First-principles data

formula & system & method & remark & result \\
\hline
orthorhombic Pca2_1 Hf$_{0.5}$Zr$_{0.5}$O$_2$ with Al and Sc on 3.12% and 3.12% of the cation sites and compensating V_O on 1.56% of the O sites & zero pressure, one Hf$_{15}$Zr$_{15}$AlScO$_{63}$ SQS & r2SCAN+rVV10 & - & mean Born dynamical charge of Al 3.10 e; mean Born dynamical charge of Hf 5.21 e; mean Born dynamical charge of Zr 5.29 e; mean Born dynamical charge of Sc 4.02 e; mean Born dynamical charge of O -2.61 e \\
gas-phase dissociation GeH2(NCMe)⁺ → GeH2⁺ (as loosely held pieces) + MeCN & NCMe: acetonitrile & ωB97M-V//ωB97X-D3(BJ) & not checked against measurements & dissociation energy at 0 K 2.28 eV \\
shorted SrRuO$_3$(001)/PbTiO$_3$(001)/SrRuO$_3$(001) MFM stack (tetragonal P4mm ferroelectric, SrO electrode termination) & 17 cation planes thick, ending in TiO2, cubic perovskite SrRuO3 strained to fit the film, abrupt single-domain model, with Hf in place of all the outermost cations at its top interface, polarized toward the top interface, planes counted from the interface that the polarization points away from & r2SCAN+rVV10 & not checked against measurements & out-of-plane polar off-centering of cations relative to anions in cation plane 13 0.22 angstrom; out-of-plane polar off-centering of cations relative to anions in cation plane 14 0.26 angstrom; out-of-plane polar off-centering of cations relative to anions in cation plane 15 0.22 angstrom; out-of-plane polar off-centering of cations relative to anions in cation plane 16 0.24 angstrom; out-of-plane polar off-centering of cations relative to anions in cation plane 17 0.38 angstrom \\
aqueous-phase Si–C bond cleavage by H2O in a SiF$_3$-CH$_3$ cluster model of low-k organosilicate glass & in neat water with 4 additional explicit waters, associative route & PBE0-D3(BJ)/SMD//B3LYP-D4 & this method missed its lab check & overall free-energy barrier ΔG‡ (25 °C, largest climb from the reactants or any earlier minimum) 148.2 kJ/mol; common logarithm of the transition-state theory (TST) rate per bond per second in pure water at 25 °C -13.2 \\